{"compound": "single CuInP2S6-type layer of CuInP2Se6", "system": "biaxially strained by +4%, homogeneous polarization reversal with the lattice clamped", "method": "r²SCAN", "remark": "not checked against measurements", "energy barrier for polarization switching [meV per 10-atom cell]": 155.20}